[GFN1-xTB (tight binding)] simple cubic Si: average DOS within approximately ±0.2 eV of the Fermi level = 0.630 states/eV per atom, Fermi velocity averaged over the Fermi surface = 8.106 10⁵ m/s
[GGA-PBEsol] CoFe in Cmmm, No. 65: magnetization M = 2.2 Bohr magnetons per atom; vs experimental value: CoFe (Pm-3m): saturation moment per atom = 2.42 μB (ordered alloy)
[PET-MAD-S 1.6 (machine-learned potential)] ordered Ba0.5Sr0.5F2 in P4/mmm, No. 123, -1% biaxial strain in the (100) plane: strain energy = 1.251 meV atom⁻¹, ⟨σ_∥⟩ (tension positive) = -1.179 GPa
[GGA-PBE] TaNb5N6 in Pmm2, No. 25, -1% uniaxial strain along [100]: volume per atom = 11 Å³/atom
[GGA-PBEsol] AgAlAs2P2 in C2, No. 5, at 0.5 GPa: distance from Al to its farthest first-shell neighbor = 2.535 Å, volume change = -0.815 %
[DFT-LDA] CuPt-ordered In0.5Al0.5P, -3% biaxial strain in the (0001) plane: volume per atom = 22 Å³/atom
[GGA-PBE] Pb2CdSn3Te6 in P4/mmm, No. 123, -0.5% uniaxial strain along [110]: strain energy = 0.274 meV atom⁻¹, uniaxial stress (+ tensile, − compressive) = -0.533 GPa
[GFN1-xTB (tight binding)] ordered WS1.25Se0.75 in P3m1, No. 156, -1.5% biaxial strain in the (0001) plane: orientationally averaged effective hole mass (harmonic average) = 1.319 m₀, strain energy = 5.773 meV atom⁻¹, ⟨σ_∥⟩ (tension positive) = -3.599 GPa
[PET-OMat-S (machine-learned potential)] BaNbS3 in P6_3/mmc, No. 194: volume per atom = 24 Å³/atom
[GGA-PBEsol] Mg2SiO4 in Pbam, No. 55: relative total energy (Pnma phase taken as zero) = 121.1 meV atom⁻¹
[SevenNet-0 (machine-learned potential)] ScInGa2O6 in R3, No. 146, +1% uniaxial strain along [1-100]: volume per atom = 11 Å³/atom
[PET-OMAD-S+D3(BJ) (machine-learned potential)] rhombohedral WS2, -3.6% biaxial strain in the (0001) plane, other dimensions held: strain energy = 49.20 meV atom⁻¹, ⟨σ_∥⟩ (tension positive) = -14.29 GPa